Computed values

r2SCAN meta-GGA predicts that an O atom (bonded to 2 In and 1 Zn; to 3 In and 1 Zn without the defect; 3.83 Å from the defect) at an O vacancy holding two H (charge +2; as one H on metal and a hydroxyl; the missing O was bonded to 3 In and 1 Ga; nearest metals In at 2.2 Å, In at 2.2 Å, In at 2.3 Å, Ga at 2.4 Å and In at 3.1 Å) in amorphous In-Ga-Zn oxide (In:Ga:Zn = 4:1:1) (remark: not checked against measurements; a learned potential made the glass; without the cell's charged background, about 0.2 eV higher per unit of positive charge; with the core hole its sign may differ) has an initial-state O 1s binding-energy shift (relative to its element's mean in the defect-free film) of -0.07 eV and an initial-state O 1s binding-energy shift (relative to the same atom without the defect) of 0.12 eV.
r2SCAN-D4//ωB97X-D3(BJ) gives NbF5⁻ formation from gaseous NbF5(CO) by electron-induced dipolar dissociation with loss of CO⁺ (remark: not checked against measurements) a thermochemical threshold energy at 0 K of 12.64 eV.
r2SCAN-D4//PBE0-D3(BJ) predicts that the gas-phase reaction SeH(OtBu) → SeH(OH) + Me2C=CH2 (remark: not checked against measurements) has an activation enthalpy at 298 K (one step) of 186.0 kJ/mol.
r2SCAN+rVV10 gives TiO2 in the rutile structure with Zr occupying 1 of the Ti sites in 8 formula units ((110) film clamped to the lattice of RuO2, space group P1, the ideal rutile cell's axes a ≤ b) (remark: not checked against measurements; functionals give different space groups; for one orientation of the dopants; the cell is polar, so this may be a frozen ferroelectric's response; undoped rutile TiO2 comes out much too soft; includes local shifts around the defects) an ionic polarization from formal charges of 4.0 μC/cm².
HSE06 (partly with r2SCAN force constants) + T-matrix predicts that As incorporated on the C sublattice in 4H-carborundum (P6_3mc, #186) (4H polytype, hexagonal (h) C site, charge +1) (remark: not checked against measurements; the defect's scattering is probably a little low; a weak resonance can come from the cell's size) has a resonant phonon-scattering frequency of 5.4 THz.
r2SCAN+SOC + Boltzmann transport with a constant mean free path gives Lu5Si3 (P63/mcm) (r2SCAN structure) (remark: the same calculation in r2SCAN missed its lab check) an ordinary weak-field Hall coefficient at 295 K (negative if electron-like) (field along a) of -5.38 ×10⁻¹⁰ m³/C, an ordinary weak-field Hall coefficient at 295 K (negative if electron-like) (field along c) of -27.3 ×10⁻¹⁰ m³/C and an ordinary weak-field Hall coefficient at 295 K (negative if electron-like) (averaged over directions) of -12.7 ×10⁻¹⁰ m³/C.
rev-vdW-DF2 gives the band of the bend of SiH bonded to three Si (the lower in wavenumber of 2 such; one mode per cell) at the reacting site before the step SiH3CH3(g) → SiH2CH3* + H* (at two bonded surface atoms (bare Si and bare Si)) on H/Si(110) (H-capped everywhere but the reacting site) (1.3 nm² cell) (remark: not checked against measurements) an infrared intensity (per cell, field normal to the surface) of 0.5 km/mol.
binary-encounter-Bethe (BEB) theory on Hartree-Fock orbitals with an ωB97M-V threshold predicts that gaseous Ni(MeCp)2 (name: bis(methylcyclopentadienyl)nickel) (remark: not checked against measurements; Hartree-Fock's electronic state may differ from DFT's) has an electron-impact ionization rate coefficient (Maxwellian electrons, kT = 2 eV) of 1.7e-15 m³/s, an electron-impact ionization rate coefficient (Maxwellian electrons, kT = 3 eV) of 9.2e-15 m³/s, an electron-impact ionization rate coefficient (Maxwellian electrons, kT = 5 eV) of 4.6e-14 m³/s and an electron-impact ionization rate coefficient (Maxwellian electrons, kT = 10 eV) of 2.1e-13 m³/s.